Simulation summary

## TiPdSi₂ (P2₁/m)
PBE results
E_form: -0.5 eV atom⁻¹